Q: What does PET-OMAD-S (machine-learned potential) give for ordered PbZn0.5Hg0.5Te2 (space group P2/m, monoclinic)?
A: The heat of formation is -0.21 eV atom⁻¹.

Task: estimate the DFT-HSE06 result for GaAl4N5 (space group Imm2).
Answer: theoretical band gap 4.39 eV

Task: estimate the DFT-r2SCAN result for Ag6 Ni1 O4 (space group P63mc, hexagonal).
Answer: highest spin moment of any atom 1.770 Bohr magnetons

Q: What does RPA@PBEsol give for Al2 Co1 Mn1 (space group P4/mmm, tetragonal) (remark: doubtful: it includes the strain energy of another functional's geometry)?
A: The heat of formation is -0.34 eV atom⁻¹.

Task: estimate the EAM (force field) result for Au1 Co2 Cu1 Pt4 (space group P4mm, tetragonal).
Answer: volume 13.7 Å³/atom

Q: What does optB88-vdW give for Au1 Bi1 Te1 (space group C2/c, monoclinic) (remark: doubtful: the gap is so narrow that the bands may be inverted)?
A: The me* is 0.15 m_e.

Task: estimate the DFT-PBEsol result for In2 P1 Sn1 (space group P63/mmc, hexagonal).
Answer: lowest Γ-point phonon frequency excluding acoustic modes (imaginary reported as negative) 36.48 1/cm

Q: What does PBEsol+DMFT give for C1 Mn2 (space group I4/mcm, tetragonal) (on the lattice of Mn2B)?
A: The largest persistent d-electron local moment in the paramagnet is 0.725 Bohr magnetons, the largest unscreened (instantaneous) d-shell local moment is 2.088 Bohr magnetons and the ratio of the quasiparticle effective mass to the band mass is 1.858.